When the recoil ejection of Ni from the surface of bare Ni(110) (kick along the outward normal to the Ni atom, which has 7 Ni-Ni bonds to the surface and is outermost, 0.68 nm² cell at 0 K, one trajectory after a recoil of 5.728 eV) is calculated with r2SCAN molecular dynamics, the vertical rise Δz of Ni at 13.68 fs is 0.58 Å, the vertical rise Δz of Ni at 25.4 fs is 1.02 Å, the vertical rise Δz of Ni at 41.56 fs is 1.55 Å, the vertical rise Δz of Ni at 60.96 fs is 2.08 Å, the vertical rise Δz of Ni at 80.51 fs is 2.53 Å and the vertical rise Δz of Ni at 109.64 fs is 3.06 Å.